Calculated properties

Q: What does AM05 give for MgIn3Ga2O8 (space group No. 44) (remark: doubtful: it includes the strain energy of another functional's geometry)?
A: The energy of mixing from MgGa5O8 and MgIn5O8 in the F-43m structure is 16.35 meV/atom.